Simulation summary

When a Ga2CS(11-20) slab [R3m] (10.5 Å thick layer) is calculated with HSE06 hybrid DFT, the valence band maximum below the vacuum level is 5.49 eV.
We ran DFT-LDA on the neutral point defect Pt(Si) in Mg2PtSi [P63/mmc] (32-atom supercell) and found that its density of states N(E) averaged over approximately E_F ± 0.4 eV is 0.207 states/eV per atom.
We ran DFT (PBEsol) on the point defect Al(Si) (14-fold site) in TiTaSi4 [F222] (1/24 substitution) and found that its lattice parameter a is 4.795 Å, its b lattice parameter is 8.243 Å, its unit-cell parameter c is 8.585 Å, its average nearest-neighbor distance at the 14-coordinate dopant site is 2.832 Å and its volume change per atom is 0.536 %.
When Fe3Au5 [P2/m] is calculated with DFT (PBEsol), the density of states N(E) averaged over approximately E_F ± 0.4 eV is 0.718 states/eV per atom, the degree of spin polarisation around E_F is -61.93 % and the highest spin moment of any atom is 2.945 μ_B.